Calculated properties

r²SCAN gives the (110) surface of Pt5Ga3 (space group Cmmm) (ending in half a plane of Ga over Pt) a work function Φ of 4.87 eV.

r²SCAN gives the (1 0 0) face of La₂CuGe₆ (space group No. 38) (terminated by La₂Ge₂ over CuGe₄) a work function Φ of 3.20 eV.

r²SCAN gives the (1 0 0) face of Sc₃Rh₅B₂ (space group No. 127) (terminated by B over Rh) a work function Φ of 4.38 eV.

r²SCAN predicts that the (001) surface of Ti4VIn3 (space group P4/mmm) (ending in In over Ti, In, Ti and In) has a work function Φ of 3.69 eV.